DFT results

1. layered hexagonal GaN co-doped with 8.33 cat% Zn and 8.33 cat% Ti, held flat, unstressed, disorder represented by a single Ga40Zn4Ti4N48 quasirandom cell: r2SCAN+rVV10 effective CN of Ga 3.6, d_mean(Ga), bond length 1.947 Å, effective CN of Zn 3.4, d_mean(Zn), bond length 1.993 Å, effective CN of Ti 4.1, d_mean(Ti), bond length 1.963 Å
2. rs-GaN with 12.5 cation% Zn and 12.5 cation% Si, unstressed, disorder represented by a single Ga36Zn6Si6N48 quasirandom cell: r2SCAN+rVV10 effective CN of Ga 5.8, d_mean(Ga), bond length 2.094 Å, effective CN of Si 5.7, d_mean(Si), bond length 1.933 Å, effective CN of Zn 5.8, d_mean(Zn), bond length 2.171 Å
3. Y-doped wurtzite Ga0.75Sc0.25N with Y on 2.08% of cation sites, unstressed, disorder represented by a single Ga35Sc12YN48 quasirandom cell: r2SCAN+rVV10 effective CN of Ga 4.0, d_mean(Ga), bond length 1.957 Å, effective CN of Sc 4.0, d_mean(Sc), bond length 2.077 Å, effective CN of Y 4.0, d_mean(Y), bond length 2.197 Å
4. zincblende GaN with 50% Sc cation substitution, unstressed, disorder represented by a single Ga24Sc24N48 quasirandom cell: r2SCAN+rVV10 effective CN of Ga 4.0, d_mean(Ga), bond length 1.972 Å, effective CN of Sc 4.0, d_mean(Sc), bond length 2.081 Å, effective CN of N 3.9, d_mean(N), bond length 2.019 Å
5. B3-type GaN with cation-site occupancies of 4.17% Zn and 4.17% Ti, unstressed, disorder represented by a single Ga44Zn2Ti2N48 quasirandom cell: r2SCAN+rVV10 effective CN of Ga 4.0, d_mean(Ga), bond length 1.944 Å, effective CN of Ti 4.0, d_mean(Ti), bond length 1.923 Å, effective CN of Zn 4.0, d_mean(Zn), bond length 2.013 Å
6. halite-type GaN with yttrium replacing 8.33% of the host cations, unstressed, disorder represented by a single Ga44Y4N48 quasirandom cell: r2SCAN+rVV10 effective CN of Ga 5.8, d_mean(Ga), bond length 2.116 Å, effective CN of Y 6.0, d_mean(Y), bond length 2.291 Å, effective CN of N 5.8, d_mean(N), bond length 2.127 Å
7. monoclinic (P21/c) Hf0.5Zr0.5O2 with Ga on 6.25% of the cation sites and compensating vacancies on 1.56% of the O sites, clamped to the polar phase's (001) plane at +1% biaxial strain, in its own lowest orientation, one quasi-random Hf15Zr15Ga2O63 cell: r2SCAN+rVV10 effective CN of Ga 5.2, d_mean(Ga), bond length 1.979 Å, effective CN of Hf 6.6, d_mean(Hf), bond length 2.117 Å, effective CN of Zr 6.5, d_mean(Zr), bond length 2.123 Å
8. h-BN-like GaN with 8.33% Dy substitution on the cation sublattice, layers constrained to be planar, unstressed, disorder represented by a single Ga44Dy4N48 quasirandom cell: r2SCAN+rVV10 effective CN of Ga 3.6, d_mean(Ga), bond length 1.953 Å, effective CN of Dy 4.6, d_mean(Dy), bond length 2.232 Å, effective CN of N 3.5, d_mean(N), bond length 1.962 Å
9. Gd-doped wurtzite GaN with Gd on 33.3% of cation sites, (0001) film, equibiaxial strain -3%, one SQS realization, cell contents Ga32Gd16N48: r2SCAN+rVV10 effective CN of Ga 4.0, d_mean(Ga), bond length 1.955 Å, effective CN of Gd 4.0, d_mean(Gd), bond length 2.246 Å, effective CN of N 3.5, d_mean(N), bond length 2.001 Å
10. TiO2:Ga,Ta (rutile, 1 Ga_Ti + 1 Ta_Ti in 8 f.u.), lowest-energy arrangement identified, zero stress, space group Cm (No. 8): r2SCAN+rVV10 (remark: not checked against measurements) effective coordination number (ECN) of gallium 6, maximum gallium offset with respect to its site in the ideal structure 0.01 Å, average bond length at the Ta sites 1.976 Å, length of the shortest bond to any tantalum atom 1.952 Å, effective coordination number (ECN) of tantalum 6, maximum tantalum offset with respect to its site in the ideal structure 0.03 Å
11. Ga-doped wurtzite Al0.67Sc0.33N with Ga on 50% of cation sites, unstressed, disorder represented by a single Ga24Sc16Al8N48 quasirandom cell: r2SCAN+rVV10 effective CN of Ga 4.0, d_mean(Ga), bond length 1.960 Å, effective CN of Al 4.0, d_mean(Al), bond length 1.903 Å, effective CN of Sc 4.0, d_mean(Sc), bond length 2.076 Å
12. Mg/Zr co-substituted wurtzite GaN with cation-site fractions of 16.7% Mg and 16.7% Zr, (0001) film, equibiaxial strain -2%, one SQS realization, cell contents Ga32Mg8Zr8N48: r2SCAN+rVV10 effective CN of Ga 3.9, d_mean(Ga), bond length 1.941 Å, effective CN of Mg 4.0, d_mean(Mg), bond length 2.043 Å, effective CN of Zr 3.9, d_mean(Zr), bond length 2.050 Å
13. Ca/Ti co-substituted wurtzite GaN with cation-site fractions of 25% Ca and 25% Ti, unstressed, disorder represented by a single Ga24Ca12Ti12N48 quasirandom cell: r2SCAN+rVV10 effective CN of Ga 3.9, d_mean(Ga), bond length 1.961 Å, effective CN of Ca 4.1, d_mean(Ca), bond length 2.311 Å, effective CN of Ti 3.7, d_mean(Ti), bond length 1.917 Å
14. h-BN-like GaN with 16.7% Gd substitution on the cation sublattice, layers constrained to be planar, unstressed, disorder represented by a single Ga40Gd8N48 quasirandom cell: r2SCAN+rVV10 effective CN of Ga 3.5, d_mean(Ga), bond length 1.959 Å, effective CN of Gd 4.6, d_mean(Gd), bond length 2.268 Å, effective CN of N 3.3, d_mean(N), bond length 1.980 Å
15. B3-type GaN with cation-site occupancies of 8.33% Sr and 8.33% Sn, unstressed, disorder represented by a single Ga40Sr4Sn4N48 quasirandom cell: r2SCAN+rVV10 effective CN of Ga 4.0, d_mean(Ga), bond length 1.957 Å, effective CN of Sn 4.0, d_mean(Sn), bond length 2.063 Å, effective CN of Sr 4.0, d_mean(Sr), bond length 2.382 Å
16. B-doped wurtzite GaN with B on 16.7% of cation sites, unstressed, disorder represented by a single Ga40B8N48 quasirandom cell: r2SCAN+rVV10 effective CN of Ga 4.0, d_mean(Ga), bond length 1.934 Å, effective CN of B 3.8, d_mean(B), bond length 1.624 Å, effective CN of N 3.4, d_mean(N), bond length 1.828 Å
17. Gd-doped wurtzite GaN with Gd on 16.7% of cation sites, (0001) film, equibiaxial strain -3%, one SQS realization, cell contents Ga40Gd8N48: r2SCAN+rVV10 effective CN of Ga 4.0, d_mean(Ga), bond length 1.936 Å, effective CN of Gd 4.0, d_mean(Gd), bond length 2.219 Å, effective CN of N 3.7, d_mean(N), bond length 1.953 Å
18. Hf0.5Zr0.5O2:Ga,F (P21/c monoclinic) with 6.25% cation-site Ga and 3.12% anion-site F, unstressed, disorder represented by a single Hf15Zr15Ga2O62F2 quasirandom cell: r2SCAN+rVV10 effective CN of Ga 5.5, d_mean(Ga), bond length 1.996 Å, effective CN of Hf 6.7, d_mean(Hf), bond length 2.123 Å, effective CN of Zr 6.6, d_mean(Zr), bond length 2.135 Å
19. Sc-doped wurtzite GaN with Sc on 33.3% of cation sites, (0001) film, equibiaxial strain 0%, one SQS realization, cell contents Ga32Sc16N48: r2SCAN+rVV10 effective CN of Ga 4.0, d_mean(Ga), bond length 1.960 Å, effective CN of Sc 4.0, d_mean(Sc), bond length 2.076 Å, effective CN of N 3.9, d_mean(N), bond length 1.991 Å
20. Zn/Ti co-substituted wurtzite GaN with cation-site fractions of 25% Zn and 25% Ti, unstressed, disorder represented by a single Ga24Zn12Ti12N48 quasirandom cell: r2SCAN+rVV10 effective CN of Ga 3.9, d_mean(Ga), bond length 1.945 Å, effective CN of Zn 3.9, d_mean(Zn), bond length 2.025 Å, effective CN of Ti 3.9, d_mean(Ti), bond length 1.920 Å
21. wurtzite GaN:Ge with 18.8% cation-site substitution and 6.25% of cation sites vacant for charge compensation, unstressed, disorder represented by a single Ga36Ge9N48 quasirandom cell: r2SCAN+rVV10 effective CN of Ga 3.9, d_mean(Ga), bond length 1.938 Å, effective CN of Ge 3.9, d_mean(Ge), bond length 1.860 Å, effective CN of N 3.7, d_mean(N), bond length 1.920 Å
22. GaN (wurtzite, P6_3mc), (0001) layer biaxially strained by -2%: r2SCAN+rVV10 effective CN of Ga 4.0, d_mean(Ga), bond length 1.924 Å, effective CN of N 4.0, d_mean(N), bond length 1.924 Å
23. cubic zinc-blende GaN with Zr substituted on 6.25% of the cation sites and 2.08% of the cation sites left vacant for charge compensation, unstressed, disorder represented by a single Ga44Zr3N48 quasirandom cell: r2SCAN+rVV10 effective CN of Ga 4.0, d_mean(Ga), bond length 1.947 Å, effective CN of Zr 3.9, d_mean(Zr), bond length 2.051 Å, effective CN of N 3.9, d_mean(N), bond length 1.952 Å
24. NdGaO3 (perovskite), unstressed Pnma phase: r2SCAN+rVV10 (remark: not checked against measurements) effective coordination number (ECN) of gallium 6, maximum gallium offset with respect to its site in the ideal structure 0.00 Å, maximum oxygen offset with respect to its site in the ideal structure 0.45 Å